DFT results

With rev-vdW-DF2, we obtain for Ru(CH3CH)Cp(CO)2 adsorbed on Ru(0001) (remark: some starts fell apart, so it may be short-lived) a shortest bond from adsorbate Ru to surface Ru of 2.73 Å, a shortest bond from adsorbate C to surface Ru of 2.05 Å, a shortest bond from adsorbate H to surface Ru of 1.88 Å, a shortest bond from adsorbate O to surface Ru of 2.13 Å, a longest Ru-C bond length within the adsorbate of 2.29 Å and a longest C-C bond length within the adsorbate of 1.52 Å.